| Crystal | Space group | System | Method | Remark | Spin polarisation near the Fermi level [%] |
|---|---|---|---|---|---|
| Ba3ScFe2O9 | P-3m1 | - | r²SCAN | doubtful | 54.59 |
| D03 Fe3Ge (110) surface | - | 6.0 Å thick | MGGAC | doubtful | -44.62 |